With r2SCAN, we obtain for CsTl4F5 in P4/n a formation energy of -2.05 eV atom⁻¹. With r2SCAN, we obtain for Os3ThSi2 in P6/mmm a formation energy of -0.54 eV atom⁻¹. Calculations on Fe2AgCsTe4 in P2 with r2SCAN+rVV10 yield a formation energy of -0.35 eV atom⁻¹. Calculations on Na2CaSe2 in P-3m1 with r2SCAN+rVV10 yield a formation energy of -1.64 eV atom⁻¹. With r2SCAN, we obtain for Rh3CaGe2 in Imma a formation energy of -0.77 eV atom⁻¹. With r2SCAN+rVV10, we obtain for Fe3OHCl5 in Cm a formation energy of -1.17 eV atom⁻¹. With PBE0, we obtain for LuScF6 in Fm-3m a formation energy of -4.22 eV atom⁻¹. Calculations on ThPd2Al3 in P6/mmm (no spin) with PBE yield a formation energy of -0.85 eV atom⁻¹. With r2SCAN, we obtain for Cu5LiO8 in I-4m2 a formation energy of -0.75 eV atom⁻¹. With r2SCAN, we obtain for Mg5CaN4 in R3m a formation energy of -0.88 eV atom⁻¹. With r2SCAN+U+rVV10, we obtain for CoLi2O3 in C2/m a formation energy of -1.67 eV atom⁻¹. With PBE, we obtain for CsSbP2S6 in P2_1 a formation energy of -0.51 eV atom⁻¹.